According to hybrid DFT (HSE06), substitutional chlorine on the selenium site (Cl_Se) (4-fold site) in InRh₄Se₈ (space group I-4m2) (sublattice concentration 1/16) (remark: doubtful: it includes the strain energy of another functional's geometry) has an energy of substitution of -0.78 eV. According to hybrid DFT (HSE06), N substituting for P (next to 1 Al and 3 Ga) in Ga4AlP2Sb3 (space group Cm) (1 in 6) has an energy of substitution of 2.01 eV. According to r²SCAN+D3(BJ), B substituting for C (next to 6 W) in NbW2C3 (space group P-6m2) (1 in 12) has an energy of substitution of 0.95 eV. At the DFT (r2SCAN) level, Ca substituting for Zn in InGaZnO4 (space group R3m) (1 in 4) shows an energy of substitution of -2.69 eV. According to DFT (r2SCAN), substitutional selenium on the phosphorus site (Se_P) in ZnGePAs (space group Cc) (sublattice concentration 1/8) (remark: doubtful) has an energy of substitution of 0.59 eV. According to hybrid DFT (HSE06), substitutional antimony on the palladium site (Sb_Pd) in PdTiGe (space group P-62m) (sublattice concentration 1/9) (remark: doubtful: it includes the strain energy of another functional's geometry) has an energy of substitution of 3.11 eV. At the DFT-PBEsol level, substitutional tantalum on the cobalt site (Ta_Co) in L21 Co₂MnSi (sublattice concentration 1/16) shows an energy of substitution of 1.54 eV. At the MACE-MPA-0 (machine-learned potential) level, Si substituting for P in Ag3PSe4 (space group P-43n) (1 in 4) shows an energy of substitution of -1.43 eV. According to PET-OMat-S (machine-learned potential), Ni substituting for Al (12-fold site) in Mn3Al10 (space group P63/mmc) (1 in 20) has an energy of substitution of -0.14 eV. At the DFT (r2SCAN) level, Cr substituting for Y in AlB2-type YB2 (space group P6/mmm) (1 in 8) shows an energy of substitution of 1.59 eV. At the hybrid DFT (HSE06) level, substitutional zinc on the aluminum site (Zn_Al) (6-fold site) in Al₃Cu₂ (space group P-3m1) (sublattice concentration 1/18) shows an energy of substitution of -0.16 eV. According to PBEsol+D3, substitutional nitrogen on the oxygen site (N_O) (site 2 of 3) in NaGeSbO₅ (space group C2/c) (sublattice concentration 1/20) (remark: doubtful: it includes the strain energy of another functional's geometry) has an energy of substitution of 4.38 eV. According to hybrid DFT (HSE06), I substituting for Te (site 1 of 2) in In4BiTe3 (space group I4/mmm) (1 in 12) has an energy of substitution of 0.14 eV. At the PET-OMat-S (machine-learned potential) level, Cu substituting for Ru (next to 1 Hf and 7 Sc) in Sc2HfRu3 (space group P-3m1) (1 in 18) shows an energy of substitution of 0.21 eV. According to DFT (r2SCAN), substitutional manganese on the ruthenium site (Mn_Ru) in RuOsP₄ (space group P2/m) (sublattice concentration 1/8) has an energy of substitution of 1.03 eV. At the DFT (LDA) level, Sb substituting for Ge in Ca2GaGeAs (space group P21/m) (1 in 6) (remark: doubtful: it includes the strain energy of another functional's geometry) shows an energy of substitution of -0.50 eV.